Q: What does r²SCAN on HSE06 geometries give for an oxygen divacancy (V_O–V_O) in corundum (Al2O3) (charge -1, spin 1/2, about Ci symmetry, nucleus: Al with 5 O at 1.88 to 1.98 Å, 2.86 Å from the atom with the most spin, mean of 2 alike) (remark: the isotropic part lacks core polarization)?
A: The ²⁷Al isotropic hyperfine coupling constant is 39.5 MHz and the ²⁷Al anisotropic hyperfine constant b (A∥ = a + 2b) is 2.21 MHz.